First-principles data

* UCl2F2 (C2/m): r2SCAN+rVV10 field gradient Vzz (Cl) -4.99 ×10²¹ V/m², field gradient's asymmetry (Cl) 0.93, quadrupole coupling size (Cl) 9.86 MHz, highest NQR line (Cl) 5.59 MHz
* Sc3Ir4Si4 (Immm): r²SCAN mean Bader charge (Sc) 1.62 e, mean Bader charge (Ir) -1.62 e, mean Bader charge (Si) 0.40 e
* CaPd2Cu3 (P6/mmm): r²SCAN nearest neighbours (Cu–Cu) 2.55 Å, nearest neighbours (Pd–Cu) 2.58 Å, nearest neighbours (Ca–Pd) 2.94 Å
* NaPuMo2O8 (I-4): r2SCAN+U site moments (Pu) 4.46 μB
* Eu3(BO3)2 (C2/c): r²SCAN bulk over shear modulus 2.51, longitudinal sound speed 4.54 km/s, transverse sound speed 2.32 km/s, mean sound speed 2.60 km/s, Debye temperature 325 K, minimum lattice thermal conductivity 0.90 W/(m K)
* LaZn (Pmma): r²SCAN mean Bader basin volume (La) 25.6 Å³, mean Bader basin volume (Zn) 26.5 Å³
* BaMgAu2Ga2 (P-3m1): r²SCAN width of hyperbolic range 0.61 eV, mean interband ε2 from 800 to 2500 nm 18
* C14H16N2O (P-1): HSE computed least direct gap 3.25 eV, computed band gap with spin-orbit coupling 3.25 eV
* CdSbAsO6 (P-31c): r²SCAN electron density of states mass 0.27 m_e, effective density of conduction states at 300 K 3.6e+18 per cm³, distance to the next conduction band 1.73 eV, hole mass 6.7 m_e, hole density of states mass 21 m_e, effective density of valence states at 300 K 2.5e+21 per cm³
* InAlO2 (R-3m): r²SCAN states at the Fermi level 0.001 per eV per atom
* C9H10N4O2 (P-1): r2SCAN+rVV10 elastic constant (C11) 16.9 GPa, elastic constant (C12) 13.5 GPa, elastic constant (C13) 7.7 GPa, elastic constant (C22) 22.6 GPa, elastic constant (C23) 5.4 GPa, elastic constant (C33) 34.0 GPa
* C21H25NO6 (P1): r2SCAN+rVV10 mean Bader basin volume (C) 9.3 Å³, mean Bader basin volume (H) 6.3 Å³, mean Bader basin volume (O) 16.0 Å³, mean Bader basin volume (N) 13.6 Å³
* KBSe3 (Cc): r2SCAN+rVV10 field gradient Vzz (K) -0.61 ×10²¹ V/m², field gradient's asymmetry (K) 0.87, quadrupole coupling size (K) 0.887 MHz, highest NQR line (K) 0.496 MHz, field gradient Vzz (B) -0.31 ×10²¹ V/m², field gradient's asymmetry (B) 0.51
* Na3U3SnS8 (R-3m): r²SCAN states at Fermi level with spin-orbit coupling 0.29 per eV per atom
* Ti4In (Immm): r²SCAN resistivity times mean free path along worst axis 55.8 ×10⁻¹⁶ Ω m²
* AcCdCr2O8 (I-4m2): r2SCAN+U nearest neighbours (Cr–O) 1.65 Å, nearest neighbours (Ac–O) 2.48 Å, nearest neighbours (Cd–O) 2.49 Å